Simulation summary

1. the gas-phase dissociation MgCp2⁺ → MgCp + Cp⁺: ωB97M-V//ωB97X-D3(BJ) (remark: not checked against measurements) dissociation energy at 0 K 3.85 eV
2. gas-phase reaction SnEt2 → SnHEt + C2H4: transition-state theory on ωB97M-V//PBE0-D3(BJ) (remark: not checked against measurements; the saddle lies below the separated products) log10[k∞(200 °C)/s⁻¹] 3.2, log10[k∞(300 °C)/s⁻¹] 4.9, log10[k∞(400 °C)/s⁻¹] 6.2
3. Si(111) covered by 1 ML H (one per top Si atom), etch step (*Si)3SiF + H2O(g) → (*Si)2SiF(OH) + *SiH (H2O breaking the Si-Si back bond), cell area 1.15 nm²: r2SCAN+rVV10 Si-O separation at the saddle point (bond formed in the reaction) 1.78 angstrom, Si-H separation at the saddle point (bond formed in the reaction) 1.79 angstrom, O-H separation at the saddle point (bond broken in the reaction) 1.18 angstrom, Si–Si distance at the saddle point, bond broken by the reaction 3.02 angstrom, ν_imag of the transition state (lower bound) 972 cm-1
4. cubic diamond (C), complex formed by a substitutional O atom and a substitutional Sn atom, charge 0, atom: C with 3 C at 1.49 to 1.56 Å and 1 Sn at 2.24 Å, 2.2 Å from the defect: r2SCAN ΔSCF (remark: such values missed their lab check) ΔBE(C 1s) vs. defect-free bulk -2.41 eV, C 1s initial-state CLS vs. defect-free bulk -2.05 eV, core-hole screening component of the carbon 1s XPS chemical shift vs. the defect-free crystal -0.36 eV
5. zinc blende Ga0.75Sc0.25N doped with 16.7% In on the cation sites, relaxed lattice parameters and positions (zero stress), one Ga28Sc12In8N48 SQS, no configurational averaging: r2SCAN+rVV10 mean qB(Ga) 1.63 e, mean qB(Sc) 1.88 e, mean qB(In) 1.51 e, mean qB(N) -1.67 e
6. amorphous InGaZnO4 (a-InGaZnO4), O atom (bonded to 2 In and 1 Ga; 2.96 Å from the defect) at an O vacancy (charge 0; the missing O was bonded to 2 Ga and 1 Zn; nearest metals Ga at 1.4 Å, Ga at 1.5 Å, Zn at 2.8 Å, In at 2.9 Å and In at 3.4 Å): LAK on r2SCAN geometries (remark: such values missed their lab check; a learned potential made the glass; includes a lasting rearrangement of the glass) oxygen-17 quadrupolar coupling C_Q 5.02 MHz
7. gaseous WCp(CO), name: carbonyl(cyclopentadienyl)tungsten: r2SCAN-D4//ωB97X-D3(BJ) (remark: not checked against measurements; a ground state's spin is unsure; the ion may have a lower form) AEA 1.12 eV
8. gas-phase reaction Hf(CH3)2Cp2 + cyclo[CH2SiH2CH2SiH2] → Hf(CH2SiH2CH2SiH2(cyclo[CHCHCHCHCH]))(CH3)2Cp, second reactant: a molecular model of a carbosilane ring of two Si; surface modeled: a low-k organosilicate: transition-state theory with Eckart tunneling on r2SCAN-D4//ωB97X-D3(BJ) (remark: not checked against measurements; another of the model's groups binds in the highest saddle, which may lie too low; part of the path wasn't followed, so the barrier may be higher) log₁₀[k∞(100 °C)/(cm³ molec⁻¹ s⁻¹)] -44.7, log₁₀[k∞(200 °C)/(cm³ molec⁻¹ s⁻¹)] -38.7, log₁₀[k∞(300 °C)/(cm³ molec⁻¹ s⁻¹)] -34.7, log₁₀[k∞(400 °C)/(cm³ molec⁻¹ s⁻¹)] -31.8
9. α-quartz SiO2 (P3221), Hf on Si's site: r2SCAN meta-GGA (remark: the spin is unsure) no. of unpaired electrons for defect charge +1 1, no. of unpaired electrons for defect charge 0 0.0, no. of unpaired electrons for defect charge -2 0.0
10. Bi2Nb3S6 (P63/mcm, no. 193), r2SCAN lattice parameters and atomic positions: HSE06 + Boltzmann transport with a constant mean free path (remark: not checked against measurements) relative resistivity change in a transverse magnetic field (orbital effect, averaged over three axes, B times mean free path of 100 T nm) 0.91 %, relative resistivity change in a transverse magnetic field (orbital effect, averaged over three axes, B times mean free path of 1000 T nm) 25 %, longitudinal orbital magnetoresistance Δρ/ρ at Bℓ = 100 T nm, averaged over three axes 0.11 %, longitudinal orbital magnetoresistance Δρ/ρ at Bℓ = 1000 T nm, averaged over three axes 1.9 %
11. a layer of atomic O on the Al/Ir-terminated IrAl(110) surface, 5.9 O atoms/nm²: BEEF-vdW on rescaled rev-vdW-DF2 geometries (remark: the same calculation in rev-vdW-DF2 missed its lab check on pure metals) mean adsorption energy per O atom (O taken from gaseous H2O minus H2, negative if exothermic) -0.53 eV
12. B2 ScCd (Pm-3m, no. 221), r2SCAN lattice parameters and atomic positions: r2SCAN + Boltzmann transport with a constant mean free path (remark: not checked against measurements) relative resistivity change in a transverse magnetic field (orbital effect, averaged over three axes, B times mean free path of 100 T nm) 0.93 %, relative resistivity change in a transverse magnetic field (orbital effect, averaged over three axes, B times mean free path of 1000 T nm) 21 %, longitudinal orbital magnetoresistance Δρ/ρ at Bℓ = 100 T nm, averaged over three axes 0.18 %, longitudinal orbital magnetoresistance Δρ/ρ at Bℓ = 1000 T nm, averaged over three axes 3.2 %